Simulation summary

r2SCAN+U run on tetragonal Fe4Mo3O14 (space group P42/mnm, #136) finished: largest atomic moment = 3.93 μB, magnetisation = 0.00 T, lead of parallel spins over the best other order = -169 meV per magnetic atom
r2SCAN+rVV10 run on Co2Al2S5 (space group R3m) finished: largest atomic moment = 2.35 μB, magnetisation = 0.00 T, lead of parallel spins over the best other order = -130 meV per magnetic atom
r²SCAN run on tetragonal Er4Fe2NiCuC4 (space group P42/mmc, #131) (remark: 4f moments left out) finished: largest atomic moment = 1.86 μB, magnetisation = 0.00 T, size of the spin polarisation at Fermi level = 0.00 %, lead of parallel spins over the best other order = -34 meV per magnetic atom
r²SCAN run on TiMn7Ni8As8 (space group F-43m) finished: largest atomic moment = 3.80 μB, magnetisation = 0.95 T, size of the spin polarisation at Fermi level = 97 %, lead of parallel spins over the best other order = 62 meV per magnetic atom
r2SCAN+U run on MnO (space group I-4m2) finished: largest atomic moment = 3.99 μB, magnetisation = 0.00 T, lead of parallel spins over the best other order = -178 meV per magnetic atom [lab value: MnO (phase not stated): ordered moment 4.58 μB (for Mn, type-II antiferromagnetic phase)]
r²SCAN run on monoclinic Na3RuO4 (space group P2/c, #13) finished: largest atomic moment = 1.45 μB, magnetisation = 0.00 T, lead of parallel spins over the best other order = -64 meV per magnetic atom
r2SCAN+U run on monoclinic BaLaMnF7 (space group P21/c, #14) (remark: the magnetic order is undecided) finished: largest atomic moment = 4.26 μB, magnetisation = 0.40 T, lead of parallel spins over the best other order = 0.0 meV per magnetic atom
r2SCAN+rVV10 run on tetragonal ZnHfRuO6 (space group P-421m, #113) (remark: the magnetic order is undecided) finished: largest atomic moment = 1.05 μB, magnetisation = 0.23 T, size of the spin polarisation at Fermi level = 100 %, lead of parallel spins over the best other order = 2 meV per magnetic atom
r2SCAN+rVV10 run on monoclinic Ge2VS7 (space group C2/m, #12) finished: largest atomic moment = 0.90 μB, magnetisation = 0.00 T, lead of parallel spins over the best other order = -129.2 meV per magnetic atom
r²SCAN run on HfTi7MnB18 (space group P6mm) (remark: the magnetic order is undecided) finished: largest atomic moment = 2.85 μB, magnetisation = 0.14 T, size of the spin polarisation at Fermi level = 21 %, lead of parallel spins over the best other order = 2 meV per magnetic atom
r2SCAN+U run on triclinic NiMoO3 (space group P-1, #2) (remark: the magnetic order is undecided) finished: largest atomic moment = 1.66 μB, magnetisation = 0.00 T
r²SCAN run on orthorhombic ScGa (space group Cmcm, #63) (remark: the magnetic order is undecided) finished: largest atomic moment = 0.10 μB, magnetisation = 0.06 T, size of the spin polarisation at Fermi level = 24 %, lead of parallel spins over the best other order = 2 meV per magnetic atom